Calculated properties

Crystal & Case & Method & Remark & Initial-state chemical shift of the O 1s binding energy from its mean in the defect-free film [eV] & Initial-state oxygen 1s core-electron binding energy minus that of the same atom without the defect [eV] \\
\hline
InGaZnO$_4$ quenched into the amorphous state at 270 K ps⁻¹ & O atom (bonded to 1 In, 1 Ga and 1 Zn; 2.79 Å from the defect) at interstitial H (charge -1; as H on metal; nearest metals Zn at 1.7 Å, In at 1.8 Å, Ga at 2.5 Å, Zn at 3.3 Å and Zn at 3.3 Å) & DFT-r2SCAN & not checked against measurements; a learned potential made the glass; usually not the lowest form at this charge; without the cell's charged background, about 0.2 eV higher per unit of positive charge; with the core hole its sign may differ & -0.39 & 0.06 \\